First-principles data

Compound, Symmetry, Method, Average distance between Cs and its 4 nearest neighbours [angstrom], Average distance between K and its 4 nearest neighbours [angstrom]
Cs5K3S2Se2, Cm, DFT (r2SCAN), 3.512, 3.457